Calculated properties

crystal	symmetry	functional	distance to the convex hull [meV atom⁻¹]	cohesive energy [eV/atom]	calculated density [g/cc]
Zr$_2$ON$_2$	P1	r2SCAN	0.0	7.16	5.76